Computed values

- NaPH2 (P42/mnm): DFT (r2SCAN) calculated band gap 2.39 eV
- cubic Tl2GeF6 (thallium hexafluorogermanate) (Fm-3m): hybrid DFT (HSE06) calculated band gap 6.03 eV
- monoclinic AuS2At (C2/m): hybrid DFT (HSE06) calculated band gap 0.14 eV
- monoclinic NaPSeS2 (P21): DFT (r2SCAN) calculated band gap 2.78 eV
- Cs4Ti2Si2S11 (P1), no spin: r²SCAN+rVV10 calculated band gap 0.87 eV
- Rb2AgNiF6 (I4/mmm): r²SCAN+U calculated band gap 0.06 eV
- orthorhombic Zn2SiS4 (Pmn21): r²SCANh calculated band gap 4.25 eV
- PbTiSiO5 (Fmmm): hybrid DFT (HSE06) calculated band gap 3.86 eV
- orthorhombic CaPtZn2 (Cmcm): DFT (r2SCAN) calculated band gap 0.00 eV
- CsKBe2O3 (Fmm2): DFT (r2SCAN) calculated band gap 3.10 eV
- monoclinic Rh2O3 (rhodium sesquioxide) (P21/m): DD-r²SCANH with spin-orbit coupling calculated band gap 1.73 eV; vs experiment: Rh2O3 (I, R-3c): band gap 1.4 eV
- rhombohedral Tl2Zn2Pt3S6 (R-3m): hybrid DFT (HSE06) calculated band gap 1.36 eV
- orthorhombic Th2SnSe5 (Amm2): r²SCAN+rVV10 calculated band gap 0.00 eV
- double perovskite LiLa2RuO6: hybrid DFT (HSE06) calculated band gap 2.55 eV
- Cu2MgI4 (P-3m1): hybrid DFT (HSE06) calculated band gap 3.09 eV
- MgAlSe2Br (P3m1): DD-r²SCANH with spin-orbit coupling calculated band gap 3.50 eV